Computed values

Ga2CrTeO8 (Cmmm, no. 65) by r2SCAN meta-GGA => largest spin moment on one atom 2.122 μB
ordered Hf0.5Ti0.5O2 (P-42_1m, no. 113), (001)-plane biaxial strain: -1.6% by DFT (PBEsol) => strain normal to the (001) plane 1.071 %
Ru2AgCu5 (P3m1), -1.5% uniaxial strain along [0001] by PET-OMat-S (machine-learned potential) => volume 13 Å³ per atom
barium iron oxide BaFe3O4 (Cmmm, no. 65) by DFT (PBEsol) => energy of formation -1.4 eV per atom